Computed values

compound & space group & system & theory & remark & surface energy [J m⁻²] \\
\hline
MoRu7 & P-6m2 & (10-12) surface & r2SCAN meta-GGA & - & 3.17 \\
aluminium arsenate (301) & I-4, tetragonal & - & r2SCAN meta-GGA & may be polar & 1.26 \\
Zr5CuSn3 & P63/mcm & (11-20) surface & r2SCAN meta-GGA & - & 1.69 \\
R-116 (11-1) & C2/m, monoclinic & - & r2SCAN+D4 & - & 0.07 \\
GdZnAlGe$_2$ (10-13) & P3m1, trigonal & - & r2SCAN meta-GGA & - & 1.01 \\
MgAu7Al2 & I4/mmm & (101) surface & r2SCAN meta-GGA & - & 0.98 \\
TlCu$_3$S$_2$ (001) & C2/m, monoclinic & - & r2SCAN meta-GGA & - & 0.18 \\
Ca$_4$P$_6$O$_{19}$ (01-1) & P-1, triclinic & - & r2SCAN meta-GGA & - & 0.52 \\